According to rev-vdW-DF2, the band of the Si-O stretch of O bonded to Ru and Si (the lower in wavenumber of 2 such; one mode per cell) at the reacting site after the step O-H* + O-Ru(EtCp)* → (O)2Ru* + EtCpH (earlier: Ru(EtCp)(dmpd) binds at O-H and loses dmpd as Hdmpd; dmpd = 2,4-dimethylpentadienyl) on amorphous SiO2 with a surface OH density of 4.1 nm⁻² (1.5 nm² surface cell) (remark: such values missed their lab check in r2SCAN+rVV10; one small patch, and a learned potential made the glass; the product may have lower forms) has a harmonic frequency ω of 907 1/cm.